First-principles data

With r²SCAN+U, we obtain for ZnMn2GaO6 (zinc manganese gallium oxide) (P1) (at 600 kelvin) a phonon frequency below which 50% of the heat is carried of 69 cm-1 and a phonon frequency below which 90% of the heat is carried of 210 cm-1.